Calculated properties

| compound | space group | case | functional | result | measured |
|---|---|---|---|---|---|
| rhombohedral Cd3HgTe4 | R3m | - | PBEsol | a-axis length 4.598 Å; lattice parameter c 44.97 Å | - |
| tetragonal SnSi3 | P-4m2 | - | r2SCAN | a-axis length 4.031 Å; lattice parameter c 5.755 Å | - |
| tetragonal gallium antimonide | I-4m2 | Sn_Ga center, 6.25% Sn-doped | PBE | a-axis length 5.522 Å; lattice parameter c 3.210 Å; doped-site bond distance d_avg, averaged over the 6 nearest neighbours 3.122 Å; relative change in volume per atom 1.392 % | - |
| A-type Y2O3 | P-3m1 | - | PBE | a-axis length 3.661 Å; lattice parameter c 5.886 Å; density 5.488 g/cc; average nearest-neighbour interatomic distance 2.275 Å; minimum interatomic distance 2.200 Å | Y2O3 (bcc, Ia-3): density = 5.03 g/cm³ |